Calculated properties

NiCo₃ (space group I4/mmm) (+2% uniaxial strain along [110]) was studied in DFT-PBEsol, where its mean density of states in a window of roughly ±0.2 eV centred on EF equals 1.007 states/eV per atom, its spin polarisation of the electronic states near the Fermi level equals -71.08 %, its largest local spin magnetic moment μ_spin equals 1.701 Bohr magnetons, its energy difference ΔE with respect to the unstrained lattice equals 3.760 meV per atom and its applied uniaxial stress (σ > 0 for tension) equals 5.910 GPa.
Sc₂Se₃ (scandium(III) selenide) (space group Immm) (on the lattice of Ag2Se3) was studied in DFT-HSE06, where its mean density of states in a window of roughly ±0.2 eV centred on EF equals 0.543 states/eV per atom.
Within DFT-PBEsol, Sb (space group Fm-3m) is found to have a mean density of states in a window of roughly ±0.2 eV centred on EF of 0.689 states/eV per atom and a Fermi velocity averaged over the Fermi surface of 14.10 10⁵ m/s.
Sn₃Sb (space group I4̄2d) was studied in DFT-HSE06, where its mean density of states in a window of roughly ±0.2 eV centred on EF equals 0.482 states/eV per atom.
PbCoCu₂Se₄ (space group I4̄2m) was studied in DFT (LDA), where its mean density of states in a window of roughly ±0.2 eV centred on EF equals 0.699 states/eV per atom, its spin polarisation of the electronic states near the Fermi level equals -27.42 % and its largest local spin magnetic moment μ_spin equals 1.823 Bohr magnetons.
Within DFT-PBEsol, CuSi (space group P6₃/mmc) (remark: doubtful) is found to have a mean density of states in a window of roughly ±0.2 eV centred on EF of 0.382 states/eV per atom.
Within DFT (LDA), Ta2Co7 (space group C2/m) is found to have a mean density of states in a window of roughly ±0.2 eV centred on EF of 1.453 states/eV per atom, a spin polarisation of the electronic states near the Fermi level of -48.50 % and a largest local spin magnetic moment μ_spin of 0.938 Bohr magnetons.
Within vdW-DF3-opt2, FeSi (space group Pm-3m) (remark: doubtful: the k-mesh, or the interpolation on it, may be too coarse) is found to have a mean density of states in a window of roughly ±0.2 eV centred on EF of 0.369 states/eV per atom and a Fermi velocity averaged over the Fermi surface of 1.722 10⁵ m/s.
Within DFT-r2SCAN, CuCaAsF (space group P4/nmm) (+0.5% uniaxial strain along [100]) is found to have a mean density of states in a window of roughly ±0.2 eV centred on EF of 0.385 states/eV per atom, an energy difference ΔE with respect to the unstrained lattice of 0.188 meV per atom and an applied uniaxial stress (σ > 0 for tension) of 0.297 GPa.
PbGaPt₂Ca (space group P4/nmm) was studied in LAK, where its mean density of states in a window of roughly ±0.2 eV centred on EF equals 0.475 states/eV per atom.
Within PBEsol+SOC, Al₂Ag₃Cu₃Ni₂ (space group Pm) is found to have a mean density of states in a window of roughly ±0.2 eV centred on EF of 0.561 states/eV per atom, a largest local spin magnetic moment μ_spin of 0.222 Bohr magnetons and a largest single-atom μ_orb (magnitude) of 0.024 Bohr magnetons.
Pd2AuCoSn4 (space group P-3m1) was studied in DFT-r2SCAN, where its mean density of states in a window of roughly ±0.2 eV centred on EF equals 0.553 states/eV per atom.
Ir7Ni (space group Fm-3m) was studied in PBEsol+SOC, where its mean density of states in a window of roughly ±0.2 eV centred on EF equals 1.144 states/eV per atom, its largest local spin magnetic moment μ_spin equals 0.740 Bohr magnetons and its largest single-atom μ_orb (magnitude) equals 0.023 Bohr magnetons.
PdAuAg2 (space group P-3m1) was studied in HSE12s, where its mean density of states in a window of roughly ±0.2 eV centred on EF equals 0.209 states/eV per atom and its Fermi velocity averaged over the Fermi surface equals 11.36 10⁵ m/s.
2H-niobium disulphide was studied in DFT (LDA), where its mean density of states in a window of roughly ±0.2 eV centred on EF equals 0.925 states/eV per atom.
Within optPBE-vdW, CrTi₂N (space group R3m) is found to have a mean density of states in a window of roughly ±0.2 eV centred on EF of 0.863 states/eV per atom, a Fermi velocity averaged over the Fermi surface of 2.331 10⁵ m/s, a spin polarisation of the electronic states near the Fermi level of 6.42 % and a largest local spin magnetic moment μ_spin of 2.196 Bohr magnetons.
Within DFT-PBEsol, AlAu₄U (space group F4̄3m) is found to have a mean density of states in a window of roughly ±0.2 eV centred on EF of 1.645 states/eV per atom, a spin polarisation of the electronic states near the Fermi level of 88.42 % and a largest local spin magnetic moment μ_spin of 2.493 Bohr magnetons.
Within DFT-HSE06, Ni3Sn-type SnMn₃ is found to have a mean density of states in a window of roughly ±0.2 eV centred on EF of 0.468 states/eV per atom, a spin polarisation of the electronic states near the Fermi level of -59.33 %, a G_VRH of 41.31 GPa, a Young's modulus E in the Hill approximation of 101.6 GPa, a c11 of 100.8 GPa and a c12 of 30.50 GPa.
Within mBEEF, RuMo₂Ti₂ (space group I4/mmm) (+2.4% uniaxial strain along [100], other dimensions held) is found to have a mean density of states in a window of roughly ±0.2 eV centred on EF of 0.477 states/eV per atom, an energy difference ΔE with respect to the unstrained lattice of 8.996 meV per atom and an applied uniaxial stress (σ > 0 for tension) of 9.630 GPa.
Within DFT-HSE06, In₃Ni₅ (space group Cmmm) (+1.6% biaxial strain in the (010) plane) (remark: doubtful: the k-mesh, or the interpolation on it, may be too coarse) is found to have a mean density of states in a window of roughly ±0.2 eV centred on EF of 0.394 states/eV per atom.
Within v2-sregTM, Zr₄O₂SbS (space group P6̄m2) (+0.75% shear strain between [0001] and [1-100]) is found to have a mean density of states in a window of roughly ±0.2 eV centred on EF of 0.501 states/eV per atom.
PtRu₂Nb (space group P4/mmm) was studied in LAK, where its mean density of states in a window of roughly ±0.2 eV centred on EF equals 0.694 states/eV per atom and its Fermi velocity averaged over the Fermi surface equals 4.976 10⁵ m/s.
Within LAK, Ga₄N₂PSb (space group Amm2) is found to have a mean density of states in a window of roughly ±0.2 eV centred on EF of 0.127 states/eV per atom.
Within OFR2, AgCO₃ (space group R3̄c) is found to have a mean density of states in a window of roughly ±0.2 eV centred on EF of 0.501 states/eV per atom.
β-Cr2N (space group P-31m) was studied in r2SCAN-L, where its mean density of states in a window of roughly ±0.2 eV centred on EF equals 1.107 states/eV per atom.
Within r2SCAN+SOC, NbTaCaBaO₆ (space group F4̄3m) is found to have a mean density of states in a window of roughly ±0.2 eV centred on EF of 0.264 states/eV per atom.
GaCuPd₂ (space group P4/mmm) (-0.8% biaxial strain in the (001) plane) was studied in MGGAC, where its mean density of states in a window of roughly ±0.2 eV centred on EF equals 0.184 states/eV per atom and its Fermi velocity averaged over the Fermi surface equals 6.240 10⁵ m/s.
Pd₄AuSb (space group R3̄m) was studied in DFT-r2SCAN, where its mean density of states in a window of roughly ±0.2 eV centred on EF equals 0.370 states/eV per atom.
Ir₃Cr (space group P6₃/mmc) (+2.25% uniaxial strain along [0001]) was studied in MVS, where its mean density of states in a window of roughly ±0.2 eV centred on EF equals 0.812 states/eV per atom, its spin polarisation of the electronic states near the Fermi level equals 28.36 % and its largest local spin magnetic moment μ_spin equals 2.414 Bohr magnetons.
Within DFT-PBEsol, Cu₄PtRh₃ (space group P2/m) is found to have a mean density of states in a window of roughly ±0.2 eV centred on EF of 0.891 states/eV per atom.
Within DFT (LDA), In₂PSb (space group P4̄m2) (at 4.5 GPa) is found to have a mean density of states in a window of roughly ±0.2 eV centred on EF of 0.371 states/eV per atom and a Fermi velocity averaged over the Fermi surface of 10.20 10⁵ m/s.
Within DFT-r2SCAN, Y4Ga3Sn (space group Pmm2) is found to have a mean density of states in a window of roughly ±0.2 eV centred on EF of 0.682 states/eV per atom.